Computed values

CrIr3 (Pm-3m), +1.5% biaxial strain in the (110) plane
functional: r2SCAN
density of states within about 0.2 eV of the Fermi energy: 0.687 states/eV per atom
average band velocity magnitude at EF: 5.795 10⁵ m/s
spin polarisation near the Fermi level: 40.42 %
maximum local spin moment: 2.495 μ_B
ΔE vs. the undeformed cell: 13.35 meV per atom
average in-plane normal stress (+ tensile, − compressive): 9.992 GPa

intermetallic VRh2Pt (P4/mmm, tetragonal)
functional: HSE06
remark: doubtful: the average over energy may be far from the value at the Fermi level itself, and can even change the other way
density of states within about 0.2 eV of the Fermi energy: 0.593 states/eV per atom

ZrVC (P21/m), on the lattice of NbVC
functional: r2SCAN
density of states within about 0.2 eV of the Fermi energy: 0.725 states/eV per atom
polarization-averaged intraband plasma energy: 3.834 eV
mean ρ0 × λ over crystal directions: 11.20 10⁻¹⁶ Ω m²

Ti2In2N (titanium indium nitride) (R-3m, rhombohedral)
functional: PBEsol
density of states within about 0.2 eV of the Fermi energy: 0.539 states/eV per atom
Voigt–Reuss–Hill shear modulus: 56.66 GPa
modulus of elasticity (Hill average): 145.7 GPa
C11: 184.9 GPa
C12: 39.37 GPa
C13: 92.64 GPa